amine-functionalized monoclinic HfO2(001) bearing 3.8 bridging NH2 and 3.8 bridging OH groups per square nanometer, intact adsorbed acetylacetone (enol), areal coverage of 0.95 per square nanometer
functional: r2SCAN on r2SCAN+rVV10 geometries
remark: the surface is metastable, as it has a lower form; at best metastable, as a reacted form is lower
adsorbate-induced VL shift vs. the surface before adsorption: -0.95 eV

α-cristobalite SiO2(101) with 4.9 single silanols per nm², adsorbed product of the step O-H* + Ni(acac)2 → O-Ni(acac)* + Hacac, coverage 0.61 per nm²
functional: r2SCAN on r2SCAN+rVV10 geometries
remark: the product may have lower forms
adsorbate-induced VL shift vs. the surface before adsorption: -0.65 eV